DFT results

When a neutral palladium-site vacancy in ZrPdSb (space group #62) (cell size N_atoms = 24) is calculated with PBEsol, the density of states within about 0.4 eV of the Fermi energy is 0.523 states/eV per atom.
We ran mBEEF on substitutional tantalum on the indium site in rock-salt InAs (site fraction 1/16) and found that its density of states within about 0.4 eV of the Fermi energy is 0.459 states/eV per atom.
We ran PBEsol on substitutional vanadium on the silicon site in TaSi₂ (space group #151) (site fraction 1/18) and found that its density of states within about 0.4 eV of the Fermi energy is 0.354 states/eV per atom.
When ZnNi2Se4 (space group I41/amd) is calculated with r2SCAN, the density of states within about 0.4 eV of the Fermi energy is 0.618 states/eV per atom.
When MoRu₇Co₂ (space group #8) is calculated with r2SCAN, the density of states within about 0.4 eV of the Fermi energy is 1.014 states/eV per atom.
When a neutral Cu vacancy in CaMg2Cu4 (space group I4/mmm) (28-atom cell) is calculated with PBEsol, the density of states within about 0.4 eV of the Fermi energy is 0.387 states/eV per atom.
When CrTeSe4 (space group P2/m) is calculated with r2SCAN+rVV10, the density of states within about 0.4 eV of the Fermi energy is 0.308 states/eV per atom, the spin polarization near the Fermi level is 36.41 % and the maximum atom-resolved spin moment is 2.931 μ_B.
We ran optB88-vdW on substitutional tin on the antimony site (site 2 of 2) in AuSb₄Te₇ (space group #164) (site fraction 1/12) and found that its density of states within about 0.4 eV of the Fermi energy is 0.408 states/eV per atom.
When Sc₅Ti₃N₈ (space group #166) is calculated with HSE06, the density of states within about 0.4 eV of the Fermi energy is 0.206 states/eV per atom.
We ran HISS on Mg5Y6Bi (space group Immm) and found that its density of states within about 0.4 eV of the Fermi energy is 0.586 states/eV per atom.
When a neutral Sc vacancy in Sc2TeS (space group P63/mmc) (32-atom cell) is calculated with r2SCAN, the density of states within about 0.4 eV of the Fermi energy is 0.418 states/eV per atom.
We ran r2SCAN on a neutral silver-on-indium antisite in Pd₂AgCuIn (space group #160) (cell size N_atoms = 35) and found that its density of states within about 0.4 eV of the Fermi energy is 0.502 states/eV per atom.